DFT results

DFT (r2SCAN) gives Mg$_2$ZnSSe$_2$ [I$\bar{4}$m2] a direction-averaged hole mass m$_h$ (harmonic mean) of 0.531 m_e.
PBE+D3(BJ) gives NbWS$_4$ [Cm] (+2.4% uniaxial strain along [001]) a density of electronic states g(E) within roughly 0.2 eV on either side of the Fermi level of 0.444 states/eV per atom, a strain-induced change in total energy of 5.844 meV/atom and a uniaxial stress (tension positive) of 4.684 GPa.
DFT-PBEsol gives ZrMo$_2$TiSi$_4$ [Pmm2] a V/N of 15.5 Å^3/atom.
DFT-PBEsol gives Ru3Co [R-3m] a crystallographic density D$_x$ of 11.82 g cm⁻³, an average nearest-neighbor distance of 2.580 angstrom, a lattice parameter a of 2.634 angstrom, a c-axis length of 25.40 angstrom and a ⟨d⟩ from the Co site to its 12 NNs of 2.598 angstrom.
DFT-PBEsol predicts that CaAu$_2$O$_4$ [I4$_1$/a] (remark: doubtful) has a direction-averaged hole mass m$_h$ (harmonic mean) of 1.897 m_e.
PET-OMAD-S (machine-learned potential) predicts that GaAl$_3$O$_6$ [R3] (+3% uniaxial strain along [0001]) has a V/N of 9.0 Å^3/atom.
DFT (LDA) predicts that La2FeCoSi2 [P-4m2] (remark: doubtful: the average over energy may be far from the value at the Fermi level itself, and can even change the other way) has a density of electronic states g(E) within roughly 0.2 eV on either side of the Fermi level of 0.483 states/eV per atom.
MEAM (force field) gives CoFeNi$_2$ [P4mm] an isotropic shear modulus μ (Hill approximation) of 74.19 GPa, a modulus of elasticity (Hill average) of 197.1 GPa, a C11 of 348.3 GPa, a C12 of 82.92 GPa, a C13 of 147.4 GPa and a C33 of 274.7 GPa.
GW (G0W0 from PBE) predicts that ε-FeSi [P2$_1$3] (remark: doubtful: the step to a band edge, which was taken from another method's bands, may not hold here) has a computed energy band gap of 0.22 eV. Experimentally, it has a band gap of 0.04 eV (approximate value, correlation-induced gap).
DFT-PBEsol gives Ge3Sn2SiN8 [Pm] (+1% uniaxial strain along [100]) a computed lowest direct bandgap of 1.392 eV.
WC gives Bi2TiWO8 [C2] (remark: doubtful: it includes the strain energy of another functional's geometry) a formation energy per atom of -2.06 eV/atom.
hybrid DFT (HSE06) predicts that LuTaO$_4$ [Pc] has a computed energy band gap of 5.32 eV.
DFT-PBEsol gives ZrPtGe [P$\bar{4}$3m] a formation energy per atom of -0.60 eV/atom.
vdW-DF-cx predicts that a 2D slab of VMoSe$_4$ has a magnetization M of 0.12 μB/atom.
GFN1-xTB (tight binding) gives Co$_2$NiSi$_6$ [I4/mmm] a V/N of 14.0 Å^3/atom.
DFT (LDA) predicts that MoAsI [R3m] has a density of electronic states g(E) within roughly 0.2 eV on either side of the Fermi level of 0.246 states/eV per atom and a mean Fermi velocity ⟨v$_F$⟩ of 3.534 10⁵ m/s.